At the PBEsol level, the band of the antisymmetric C-H stretch of CH3 bonded to N (the lower in wavenumber of 2 such; 4 modes per cell) at the reacting site after the step O-H* + Hf(NEtMe)4 → O-Hf(NEtMe)3* + HNEtMe on Si(100)-(2×1) surface made up of H–Si–Si–OH dimers with all OH groups on one side of the row (A_cell = 1.2 nm²) (remark: the product may have lower forms) shows an intensity-weighted average harmonic wavenumber of 2920 1/cm.